DFT results

Within HSE06, tetragonal NbSi₂Ta₂ (P4/mbm) (remark: doubtful: it includes the strain energy of another functional's geometry) is found to have an energy of mixing from Nb3Si2 and Ta3Si2 in the P4/mbm structure of 16.30 meV/atom.